Calculated properties

r²SCAN+rVV10 run on AlMe2Cl adsorbed on dried amorphous SiO2, with strained, exposed Si and 1.4 free OH per nm², 0.69 intact molecules per nm² (remark: this method missed its lab check; one small patch, and a learned potential made the glass; the surface is metastable, as it has a lower form; at best metastable, as a reacted form is lower in r2SCAN+rVV10) finished: binding energy relative to ½ (Me2AlCl)2 in the gas phase (negative = more stable than the free molecule) = -1.07 eV
r²SCAN+rVV10 run on AlCl3 adsorbed on GaN(0001), with NH2 on three in four of the top Ga atoms and NH3 on the rest, coverage 0.95 per nm², intact (remark: not checked against measurements; the slab has an unscreened polarization field) finished: adsorption energy E_ads, with ½ E(Al2Cl6) as the adsorbate reference = -1.19 eV